DFT results

1. orthorhombic Cu5O4 (space group Cmmm, #65): r2SCAN+U gain of a spin spiral over the lowest collinear order 0.7 meV per magnetic atom, twist of the spin spiral 392 ° per nm, period of the spin spiral 9 Å, angle from collinear of the spiral's nearest spins that turn 85 °